We ran RPBE on rescaled PBEsol geometries on the solute Ag on the (111) surface of Pt in Fm-3m (unreconstructed, with the B step (close-packed, with a triangular microfacet), on the vicinal (332) surface with terraces 12.8 Å wide, one Ag per 8.3 Å of step) (remark: not checked against measurements) and found that its terrace-to-step segregation energy (lowest-energy site on each, positive for enrichment at steps) is 0.29 eV, its change in step formation energy per unit length when Ag moves from a terrace site to a step site is -34 meV/Å, its log10 of the step-to-terrace site occupancy ratio (most stable site of each, dilute Boltzmann estimate at 25 °C) is 4.9, its log10 of the step-to-terrace site occupancy ratio (most stable site of each, dilute Boltzmann estimate at 200 °C) is 3.1 and its log10 of the step-to-terrace site occupancy ratio (most stable site of each, dilute Boltzmann estimate at 400 °C) is 2.2. We ran PBEsol on adsorbed atomic Cl on the (111) surface of Cu in Fm-3m (unreconstructed, with the B step (close-packed, with a triangular microfacet), on the vicinal (332) surface with terraces 11.7 Å wide, one Cl per 7.6 Å of step) (remark: not checked against measurements) and found that its terrace-to-step segregation energy (lowest-energy site on each, positive for enrichment at steps) is 0.28 eV, its change in step formation energy per unit length when Cl moves from a terrace site to a step site is -37 meV/Å, its log10 of the step-to-terrace site occupancy ratio (most stable site of each, dilute Boltzmann estimate at 25 °C) is 4.7, its log10 of the step-to-terrace site occupancy ratio (most stable site of each, dilute Boltzmann estimate at 200 °C) is 3.0 and its log10 of the step-to-terrace site occupancy ratio (most stable site of each, dilute Boltzmann estimate at 400 °C) is 2.1. We ran RPBE on rescaled PBEsol geometries on the solute Au on the (111) surface of Ni in Fm-3m (unreconstructed, with the A step (close-packed, with a square microfacet), on the vicinal (557) surface with terraces 12.0 Å wide, one Au per 7.3 Å of step) (remark: not checked against measurements) and found that its terrace-to-step segregation energy (lowest-energy site on each, positive for enrichment at steps) is 0.24 eV, its change in step formation energy per unit length when Au moves from a terrace site to a step site is -31 meV/Å, its log10 of the step-to-terrace site occupancy ratio (most stable site of each, dilute Boltzmann estimate at 25 °C) is 4.0, its log10 of the step-to-terrace site occupancy ratio (most stable site of each, dilute Boltzmann estimate at 200 °C) is 2.5 and its log10 of the step-to-terrace site occupancy ratio (most stable site of each, dilute Boltzmann estimate at 400 °C) is 1.8. When adsorbed atomic O on the (0001) surface of Ru in P63/mmc (unreconstructed, with the A step (close-packed, with a square microfacet), on the vicinal (01-19) surface with terraces 10.5 Å wide on average, between A and B steps in turn, one O per 8.1 Å of step) is calculated with PBEsol (remark: not checked against measurements; the binding is too near zero to tell its sign), the terrace-to-step segregation energy (lowest-energy site on each, positive for enrichment at steps) is 0.03 eV, the change in step formation energy per unit length when O moves from a terrace site to a step site is -3 meV/Å, the log10 of the step-to-terrace site occupancy ratio (most stable site of each, dilute Boltzmann estimate at 25 °C) is 0.5, the log10 of the step-to-terrace site occupancy ratio (most stable site of each, dilute Boltzmann estimate at 200 °C) is 0.3 and the log10 of the step-to-terrace site occupancy ratio (most stable site of each, dilute Boltzmann estimate at 400 °C) is 0.2. When adsorbed atomic F on the (110) surface of Mo in Im-3m (unreconstructed, with the step along [1-11], on the vicinal (5 4 -1) surface with terraces 11.5 Å wide, one F per 8.1 Å of step) is calculated with RPBE on rescaled PBEsol geometries (remark: not checked against measurements), the terrace-to-step segregation energy (lowest-energy site on each, positive for enrichment at steps) is 0.70 eV, the change in step formation energy per unit length when F moves from a terrace site to a step site is -85 meV/Å, the log10 of the step-to-terrace site occupancy ratio (most stable site of each, dilute Boltzmann estimate at 25 °C) is 11.9, the log10 of the step-to-terrace site occupancy ratio (most stable site of each, dilute Boltzmann estimate at 200 °C) is 7.5 and the log10 of the step-to-terrace site occupancy ratio (most stable site of each, dilute Boltzmann estimate at 400 °C) is 5.3.